{"formula": "nitrogen impurity diffusion along the Σ7 [-111](321) STGB of FCC rhodium", "xc": "GGA-PBEsol", "remark": "the same calculation in r2SCAN missed its lab check", "energy difference between substitutional N and the most stable state of N there [eV]": 0.70, "relative stability of the N interstitial (energy above the lowest-energy N state there) [eV]": 0.00}